Calculated properties

When the reaction O-H* + Si2Cl6 → O-Si(SiCl3)Cl2* + HCl at a full inhibitor layer of (dimethylamino)trimethylsilane (bound by SiMe3(NMe2) + H* → SiC3H9* + C2H7N; 0.7 per nm²) on methylated a-SiO2 slab modeling SiOCH, bearing 2.8 Si-CH3 groups and 1.4 OH groups per nm² (1.45 nm² supercell) is calculated with HSE06-D3(BJ)//r²SCAN+rVV10 (remark: not checked against measurements; one patch of a glass that a learned potential made; the slab may have a lower form), the energy of the transition state with respect to the separated reactants is 0.79 eV, the E_a from the adsorbed state is 1.47 eV, the shift of the transition-state energy by the inhibitor, inhibited less uninhibited surface, each at its best site is 0.61 eV, the ΔE_rxn (separated reactants → adsorbed products) is -0.44 eV and the net reaction energy with reactants and products at infinite separation is -0.12 eV.

We ran optB88-vdW//r²SCAN+rVV10 on the reaction [C6H4N3]* + HfCl4 → Cl* + [C6H4N3]HfCl3 at a full inhibitor layer of benzotriazole (bound by benzotriazole + NH2* → C6H4N3* + NH3; 3.4 per nm²) on a-Si3N4 with 4.3 NH2/nm² and 4.3 NH/nm² (1.16 nm² supercell) (remark: not checked against measurements; its edge-sharing tetrahedra may be unusually reactive; one patch of a glass that a learned potential made; the slab has a lower form) and found that its energy of the transition state with respect to the separated reactants is 1.14 eV, its E_a from the adsorbed state is 1.89 eV, its ΔE_rxn (separated reactants → adsorbed products) is -0.32 eV and its net reaction energy with reactants and products at infinite separation is 0.42 eV.